According to rev-vdW-DF2, the band of the bend of OH bonded to Si (mixed with the Si-O stretch of OH bonded to Si; the 4th highest in wavenumber of 4 such; one mode per cell) at the reacting site after the step O-H* + Si(nPr)(OMe)3 → O-Si(nPr)(OMe)2* + MeOH on α-cristobalite SiO2(101) with 4.9 single silanols per nm² (1.6 nm² cell) (remark: not checked against measurements; the product may have lower forms) has a per-cell infrared absorption intensity for light polarized normal to the surface of 0.5 km/mol.